Simulation summary

LDA on r²SCAN+rVV10 geometries run on (001)-oriented polar orthorhombic ZrO2 (space group Pca2_1) between short-circuited oxygen-terminated RuO2(100) electrodes, 8 cation planes thick, rutile RuO2 strained to fit the film, abrupt single-domain model, polarization counted from cubic fluorite, polarized from bottom to top, with one O moved from the film's outermost layer into the electrode at the bottom interface, one per 80 Å², neutral cell (remark: the same calculation in r2SCAN+rVV10 missed its lab check; an electrode reconstructed; an energy is sensitive to spin; includes a change in the film far from the defect; the film's middle turned into the tetragonal phase) finished: energy to transfer that O atom into the electrode = 4.82 eV
r²SCAN+rVV10 run on RhAl(110)/Pca2_1-ZrO2(001)/RhAl(110) heterostructure under short-circuit boundary conditions, 8 cation planes thick, CsCl-type RhAl strained to fit the film, abrupt single-domain model, polarization counted from cubic fluorite, polarized from bottom to top, with one O moved from the film's outermost layer into the electrode at the top interface, one per 80 Å², neutral cell (remark: this method missed its lab check; an electrode reconstructed; the defect may be spread over several sites; includes a slide or shear of the stack) finished: energy to transfer that O atom into the electrode = 2.81 eV